Calculated properties

crystal; space group; case; functional; remark; result
orthorhombic In3BP4; Amm2; -; DFT-HSE06; -; volume 21.7 Å3/atom
trigonal Nb2SSeTe2; P3m1; (0001) biaxial strain, ε = -0.5%; r2SCAN+rVV10; -; volume 24.1 Å3/atom
ζ′-Au5Sn; -; shear strain of +4.5% between the [0001] and [1-100] directions; DFT-PBEsol; -; "optical reflectance for 589 nm light 69.66 %; n(589 nm) 1.783; extinction coefficient at 589 nm 3.970; extinction coefficient at 193 nm 1.740"
tetragonal FePb4; P4/mcc; -; PBEsol+SOC; -; net magnetic moment μ 0.38 μB/atom
triclinic HgIn2PbI3Cl; P1; Cm configuration, 37% heteroatomic pairs; DFT-PBEsol; -; volume 34.8 Å3/atom
tetragonal UCuAs2; P4/nmm; (001) biaxial strain, ε = +1%; DFT-HSE06; -; "density of states N(E) averaged over approximately E_F ± 0.2 eV 0.263 states/eV per atom; spin polarization around the Fermi energy 35.31 %"
tetragonal TiFe3Al2; P4/mmm; -; PET-OMat-S (machine-learned potential); -; formation energy -0.37 eV/atom
La2Pd4P3; I-4m2; -; DFT-HSE06; -; volume 18.7 Å3/atom
TiMoTaC3; C2/c; -; DFT-PBEsol; -; volume 10.3 Å3/atom
orthorhombic CSi4; Imm2; +4.5% (001) biaxial strain, out-of-plane dimension fixed; MEAM (force field); -; "strain-induced change in total energy 50.17 meV atom⁻¹; average in-plane stress (tensile positive) 10.21 GPa"
tetragonal Cu2Al5; I4/mmm; (100) biaxial strain, ε = -1.5%; DFT-r2SCAN; -; "lattice parameter c 25.64 Å; ρ 4.351 g/cm³; mean nearest-neighbour distance 2.622 Å; shortest center-to-vertex distance in the Cu coordination polyhedron 2.526 Å; largest Cu–ligand distance in the first coordination shell 2.842 Å; strain along the (100) plane normal 1.990 %"
cubic Cr3Ni; Pm-3n; -; PBEsol+SOC; -; density of states N(E) averaged over approximately E_F ± 0.2 eV 1.443 states/eV per atom
orthorhombic BeCd3SeTe3; Amm2; -; DFT-r2SCAN; -; volume 30.3 Å3/atom
tetragonal K4Sn4As2BiSb; I4mm; -; DFT-PBEsol; -; volume 34.9 Å3/atom
HfZr5C3N3; Cm; -; DFT-r2SCAN; -; "shortest center-to-vertex distance in the C coordination polyhedron 2.290 Å; largest C–ligand distance in the first coordination shell 2.347 Å"
orthorhombic Mo3CAs; Cmcm; -; DFT-PBEsol; -; elastic Debye temperature θ_D 416.6 K
ZrFe2In5; I4/mmm; -; DFT-PBEsol; -; "density of states N(E) averaged over approximately E_F ± 0.2 eV 0.937 states/eV per atom; spin polarization around the Fermi energy -71.74 %; largest atomic spin magnetic moment 2.232 μ_B"
tetragonal Pt5SnSb; P4/mmm; -; BLYP; -; density of states N(E) averaged over approximately E_F ± 0.2 eV 0.435 states/eV per atom
trigonal W3S2Se4; P3m1; +0.5% [11-20] uniaxial strain; rev-vdW-DF2; -; volume 20.4 Å3/atom
trigonal Mo3TaSe8; P-3m1; -; MS-B86bl; -; density of states N(E) averaged over approximately E_F ± 0.4 eV 0.482 states/eV per atom
tetragonal Mg2Pt9Ni; P4/mmm; -; DFT-HSE06; -; "density of states N(E) averaged over approximately E_F ± 0.4 eV 0.678 states/eV per atom; Hill-averaged shear modulus G_H 82.77 GPa; Hill-averaged Young's modulus 221.1 GPa; elastic modulus C11 297.3 GPa; elastic modulus C12 189.7 GPa; elastic modulus C13 183.7 GPa"
tetragonal Li3CrO8; I-42m; -; PBEsol+SOC; -; "largest atomic spin magnetic moment 1.040 μ_B; largest orbital moment magnitude on any atom 0.024 μ_B"
rhombohedral Ba2SrCu3As3; R32; R32 configuration, 42% heteroatomic pairs; DFT-HSE06; doubtful: it includes the strain energy of another functional's geometry; configurational energy relative to the ordered R32 structure containing 67% unlike pairs -3.647 meV atom⁻¹
Cu3Ga; Fm-3m; -; mBEEF; -; volume 12.1 Å3/atom
tetragonal Sr2Pd4As3; I-4m2; -; PET-OMat-S (machine-learned potential); -; "Hill-averaged shear modulus G_H 26.38 GPa; Hill-averaged Young's modulus 71.36 GPa; elastic modulus C11 115.3 GPa; elastic modulus C12 52.51 GPa; elastic modulus C13 66.66 GPa; elastic modulus C33 129.1 GPa"
FeIn3; P42/mnm; -; PET-OMat-S (machine-learned potential); -; bulk modulus 76 GPa
pyrite-type GeN2; -; -; DFT-HSE06; -; calculated energy band gap 3.88 eV
cubic YO2; Fm-3m; -; TPSS; -; "density of states N(E) averaged over approximately E_F ± 0.2 eV 1.499 states/eV per atom; average v_F 2.150 10⁵ m/s"
rhombohedral Hf2Se3; R-3; -; DFT-PBEsol; -; density of states N(E) averaged over approximately E_F ± 0.2 eV 0.379 states/eV per atom
trigonal Zr3VS3Se5; P3m1; -; HSE06+D3(BJ); doubtful: it includes the strain energy of another functional's geometry; formation energy -1.25 eV/atom
orthorhombic LaTaN2O; Fmmm; initial symmetry C2/m; AM05; -; volume 13.0 Å3/atom
rhombohedral EuNi4Sb2; R-3m; -; MACE-MPA-0 (machine-learned potential); -; formation energy -0.34 eV/atom